Simulation summary

BaSiS₃ (#12) by HSE06 → volume per atom 25.6 Å3/atom